compound & space group & functional & remark & mixing energy relative to FeSn2 and FePb2 in the I4/mcm structure [meV atom⁻¹] \\
\hline
FeSnPb & Ima2 & PBEsol & doubtful & 34.62 \\